Simulation summary

Q: What does r2SCAN give for MnCd<sub>2</sub>CuS<sub>4</sub> (I-42m)?
A: The incompressibility is 64 GPa.

Task: estimate the r2SCAN result for SnFe<sub>3</sub> (R-3m).
Answer: ΔE<sub>f</sub> 0.07 eV/atom

Task: estimate the HSE06 with spin-orbit coupling where it matters, at 300 K result for Ag<sub>2</sub>RaGeS<sub>4</sub> (I222) (carriers: holes).
Answer: m*<sub>DOS</sub>,h (HSE06) 0.49 m_e

Task: estimate the RPBE result for Pt<sub>3</sub>MgB<sub>2</sub> (P6<sub>2</sub>22).
Answer: DFT (RPBE) adsorption energy for C* 2.29 eV